Computed values

Within r2SCAN+U, Gd3CuO6 (P-1) (temperature: 300) (remark: without scattering by spins) is found to have a lattice thermal conductivity along the most conductive direction at 300 K (BTE, r2SCAN+U) of 3.75 W/m·K, an average lattice thermal conductivity of the isotopically pure crystal at 300 K (BTE, r2SCAN+U) of 3.39 W/m·K, a BTE-calculated LTC along the a axis at 300 K using r2SCAN+U of 3.54 W/m·K, a b-axis lattice thermal conductivity κl at T = 300 K from Boltzmann transport theory at the r²SCAN+U level of 3.71 W/m·K and a phonon thermal conductivity in the c direction at 300 K from the BTE with r2SCAN+U force constants of 2.96 W/m·K.

BaSr2Y2Cu2PtO10 (C2/m, monoclinic) (temperature: 300, grain: 20) was studied in r2SCAN+U (remark: without scattering by spins), where its lattice thermal conductivity along the most conductive direction at 300 K (BTE, r2SCAN+U) equals 1.76 W/m·K, its average lattice thermal conductivity of the isotopically pure crystal at 300 K (BTE, r2SCAN+U) equals 1.58 W/m·K, its BTE-calculated LTC along the a axis at 300 K using r2SCAN+U equals 1.52 W/m·K, its b-axis lattice thermal conductivity κl at T = 300 K from Boltzmann transport theory at the r²SCAN+U level equals 1.63 W/m·K and its phonon thermal conductivity in the c direction at 300 K from the BTE with r2SCAN+U force constants equals 1.67 W/m·K.